{"compound": "BaAl(BO3)F2", "space_group": "P-62c", "system": "Ba vacancy", "method": "r2SCAN with HSE06 band edges", "unpaired electrons (charge -1)": 1, "unpaired electrons (charge -2)": 0.00}